PBE0-D3(BJ)/SMD//B3LYP-D4 with 12 explicit outer waters run on the aqueous equilibrium [MoO4]²⁻ + C4H6O6 ⇌ [MoO2(C4H3O6)(OH)(H2O)]²⁻, ligand, in any protonation state: L-tartrate (remark: not checked against measurements, and ωB97M-V/SMD's mean absolute error on binding constants is 1.8 log units) finished: log10(Keq) at T = 25 °C = 3.9
ωB97M-V/SMD//B3LYP-D4 with 12 explicit outer waters run on formation of [Zr(C4H3O6)(OH)(H2O)4] and H2O from [Zr(OH)4(H2O)2] and C4H6O6 in aqueous solution, ligand, in any protonation state: L-tartrate (remark: not checked against measurements, and ωB97M-V/SMD's mean absolute error on binding constants is 1.8 log units) finished: log10(Keq) at T = 25 °C = 12.1, standard Gibbs energy of reaction (ΔrG°) at 25 °C = -69.3 kJ/mol
r2SCAN-D4/SMD//B3LYP-D4 with 12 explicit outer waters run on complexation of aqueous WO2(OH)2(H2O)2 by C6H8O7 to form WO(C6H6O7)(OH)2 plus 3 H2O, ligand, in any protonation state: citrate (remark: not checked against measurements, and ωB97M-V/SMD's mean absolute error on binding constants is 1.8 log units) finished: log10(Keq) at T = 25 °C = 4.8
ωB97M-V/SMD//B3LYP-D4 with 12 explicit outer waters run on complexation of aqueous Hf(OH)4(H2O)2 by C5H8O2 to form Hf(C5H7O2)(OH)3(H2O) plus 2 H2O, ligand, in any protonation state: acetylacetonate (remark: not checked against measurements, and ωB97M-V/SMD's mean absolute error on binding constants is 1.8 log units) finished: log10(Keq) at T = 25 °C = 7.2, standard Gibbs energy of reaction (ΔrG°) at 25 °C = -41.0 kJ/mol
r2SCAN-D4/SMD//B3LYP-D4 with no outer waters run on formation of [MoOF3(OH)(H2O)] and H2O from [MoO2F2(H2O)2] and HF in aqueous solution (remark: not checked against measurements, and ωB97M-V/SMD's mean absolute error on binding constants is 8.1 log units) finished: log10(Keq) at T = 25 °C = -0.9
DLPNO-CCSD(T)/CBS//B3LYP-D4 plus ωB97M-V/SMD solvation with no outer waters run on aqueous conversion of [WO3F(OH)]²⁻ to [WO2F2(OH)2]²⁻ by uptake of one neutral HF molecule (remark: not checked against measurements, and ωB97M-V/SMD's mean absolute error on binding constants is 8.1 log units) finished: log10(Keq) at T = 25 °C = 6.6
ωB97M-V/SMD//B3LYP-D4 with 12 explicit outer waters plus a DLPNO-CCSD(T) correction found without them run on formation of [Si(C2H4NO2)(OH)3] and H2O from [Si(OH)4] and C2H5NO2 in aqueous solution, ligand, in any protonation state: acetohydroxamate (remark: not checked against measurements, and ωB97M-V/SMD's mean absolute error on binding constants is 1.8 log units) finished: log10(Keq) at T = 25 °C = -1.6
r2SCAN-D4/SMD//B3LYP-D4 with 12 explicit outer waters run on aqueous equilibrium [VOCl(OH)(H2O)3]⁺ + Cl⁻ + H⁺ ⇌ [VOCl2(H2O)3]⁺ + H2O (remark: not checked against measurements, and ωB97M-V/SMD's mean absolute error on binding constants is 1.8 log units) finished: log10(Keq) at T = 25 °C = -7.5
r2SCAN-D4/SMD//B3LYP-D4 with 12 explicit outer waters run on the aqueous equilibrium [SnF3(OH)3]²⁻ + HF ⇌ [SnF4(OH)2]²⁻ + H2O (remark: not checked against measurements, and ωB97M-V/SMD's mean absolute error on binding constants is 1.8 log units) finished: log10(Keq) at T = 25 °C = 4.6
r2SCAN-D4/SMD//B3LYP-D4 with 12 explicit outer waters run on formation of [WOF3(H2O)2] and H2O from [WOF2(OH)(H2O)2] and HF in aqueous solution (remark: not checked against measurements, and ωB97M-V/SMD's mean absolute error on binding constants is 1.8 log units) finished: log10(Keq) at T = 25 °C = 1.1
ωB97M-V/SMD//B3LYP-D4 with 12 explicit outer waters plus a DLPNO-CCSD(T) correction found without them run on addition of neutral H4SiO4 to [MoO2(OH)2(H2O)] yielding [MoO2(H3SiO4)(OH)(H2O)2] in aqueous medium, ligand, in any protonation state: silicate (remark: not checked against measurements, and ωB97M-V/SMD's mean absolute error on binding constants is 1.8 log units) finished: log10(Keq) at T = 25 °C = 5.2
ωB97M-V/SMD//B3LYP-D4 with 12 explicit outer waters plus a DLPNO-CCSD(T) correction found without them run on substitution step from [Ge(OH)5]⁻ to [GeF(OH)4]⁻ in water (HF consumed, H2O released) (remark: not checked against measurements, and ωB97M-V/SMD's mean absolute error on binding constants is 1.8 log units) finished: log10(Keq) at T = 25 °C = 5.4
LC-ωPBE-D3(BJ)/SMD//B3LYP-D4 with no outer waters run on substitution step from [VO(O2)2(H2O)]⁻ to [VO(H2O2)(O2)2]⁻ in water (H2O2 consumed, H2O released), ligand, in any protonation state: peroxide (remark: not checked against measurements, and ωB97M-V/SMD's mean absolute error on binding constants is 8.1 log units) finished: log10(Keq) at T = 25 °C = -4.3
r2SCAN-D4/SMD//B3LYP-D4 with no outer waters run on the aqueous equilibrium [Si(C6H5O2)(OH)3] + C6H6O2 ⇌ [Si(C6H5O2)2(OH)2] + H2O, ligand, in any protonation state: catecholate (remark: not checked against measurements, and ωB97M-V/SMD's mean absolute error on binding constants is 8.1 log units) finished: log10(Keq) at T = 25 °C = -2.8
PBE0-D3(BJ)/SMD//B3LYP-D4 with no outer waters run on the aqueous equilibrium [Sb(HO2)2(OH)4]⁻ + H2O2 ⇌ [Sb(HO2)3(OH)3]⁻ + H2O, ligand, in any protonation state: peroxide (remark: not checked against measurements, and ωB97M-V/SMD's mean absolute error on binding constants is 8.1 log units) finished: log10(Keq) at T = 25 °C = -1.9
ωB97M-V/SMD//B3LYP-D4 with 12 explicit outer waters run on the aqueous equilibrium [TaO(OH)3(H2O)2] + CH4N2O ⇌ [Ta(CH4N2O)(OH)5] + H2O, ligand, in any protonation state: urea (remark: not checked against measurements, and ωB97M-V/SMD's mean absolute error on binding constants is 1.8 log units) finished: log10(Keq) at T = 25 °C = 1.0, standard Gibbs energy of reaction (ΔrG°) at 25 °C = -5.8 kJ/mol
PBE0-D3(BJ)/SMD//B3LYP-D4 with no outer waters run on aqueous equilibrium [WO3(OH)]⁻ + C2H2O4 ⇌ [WO2(C2O4)(OH)(H2O)]⁻, ligand, in any protonation state: oxalate (remark: not checked against measurements, and ωB97M-V/SMD's mean absolute error on binding constants is 8.1 log units) finished: log10(Keq) at T = 25 °C = 9.1
LC-ωPBE-D3(BJ)/SMD//B3LYP-D4 with no outer waters run on formation of [MoO(NH2OH)(OH)3] and H2O from [MoO(OH)3(H2O)] and NH2OH in aqueous solution, ligand, in any protonation state: hydroxylamine (remark: not checked against measurements, and ωB97M-V/SMD's mean absolute error on binding constants is 8.1 log units) finished: log10(Keq) at T = 25 °C = 6.8
ωB97M-V/SMD//B3LYP-D4 with 12 explicit outer waters plus a DLPNO-CCSD(T) correction found without them run on the aqueous equilibrium [Sb(HO2)(OH)5]⁻ + H2O2 ⇌ [Sb(HO2)2(OH)4]⁻ + H2O, ligand, in any protonation state: peroxide (remark: not checked against measurements, and ωB97M-V/SMD's mean absolute error on binding constants is 1.8 log units) finished: log10(Keq) at T = 25 °C = 0.2
r2SCAN-D4/SMD//B3LYP-D4 with 12 explicit outer waters run on the aqueous equilibrium [WO2(OH)2(H2O)2] + C2H4O2 ⇌ [WO2(C2H4O2)(OH)2(H2O)] + H2O, ligand, in any protonation state: acetate (remark: not checked against measurements, and ωB97M-V/SMD's mean absolute error on binding constants is 1.8 log units) finished: log10(Keq) at T = 25 °C = -0.6
PBE0-D3(BJ)/SMD//B3LYP-D4 with no outer waters and a literature proton hydration energy run on [PtCl2(OH)4]²⁻ + H⁺ + Cl⁻ ⇌ [PtCl3(OH)3]²⁻ + H2O in water (remark: not checked against measurements, and ωB97M-V/SMD's mean absolute error on binding constants is 8.1 log units) finished: log10(Keq) at T = 25 °C = 15.9
PBE0-D3(BJ)/SMD//B3LYP-D4 with no outer waters and a literature proton hydration energy run on the aqueous equilibrium [TaO(OH)3(H2O)2] + HSO3⁻ + H⁺ ⇌ [Ta(SO3)(OH)3(H2O)] + 2 H2O, ligand, in any protonation state: sulfite (remark: not checked against measurements, and ωB97M-V/SMD's mean absolute error on binding constants is 8.1 log units) finished: log10(Keq) at T = 25 °C = 10.6
ωB97M-V/SMD//B3LYP-D4 with no outer waters run on substitution step from [TeO(OH)5]⁻ to [TeO(HO2)(OH)4]⁻ in water (H2O2 consumed, H2O released), ligand, in any protonation state: peroxide (remark: not checked against measurements, and ωB97M-V/SMD's mean absolute error on binding constants is 8.1 log units) finished: log10(Keq) at T = 25 °C = -0.6, standard Gibbs energy of reaction (ΔrG°) at 25 °C = 3.4 kJ/mol
r2SCAN-D4/SMD//B3LYP-D4 with 12 explicit outer waters run on aqueous equilibrium [TiO(H2O)5]²⁺ + Cl⁻ + H⁺ ⇌ [TiCl(OH)(H2O)4]²⁺ + H2O (remark: not checked against measurements, and ωB97M-V/SMD's mean absolute error on binding constants is 1.8 log units) finished: log10(Keq) at T = 25 °C = -1.2